Computed values

At the r²SCAN+rVV10 level, the reaction Sn-O-H* + ZnEt2 → Sn-O-ZnEt* + C2H6 (next cycle's ligand exchange; following O-H* + SnCl4 → O-SnCl3* + HCl and then O-SnCl3* + H2O → O-SnCl2(OH)* + HCl and then O-SnCl2(OH)* + H2O → O-SnCl(OH)2* + HCl and then O-SnCl(OH)2* + H2O → O-Sn(OH)3* + HCl; the grafted Sn is bonded to one O and one OH of the surface) on (101) surface of α-cristobalite SiO2 with 4.9 Q³ silanols per nm² (simulation cell of area 1.63 nm²) (remark: the starting surface has a lower form) shows an E_HOMO (slab, vs. vacuum, before reaction) of -7.86 eV, an E_LUMO of the slab vs. vacuum (before the step) of -2.91 eV and an outward dipole change Δμ per cell (TS − initial surface) of 0.11 e Å.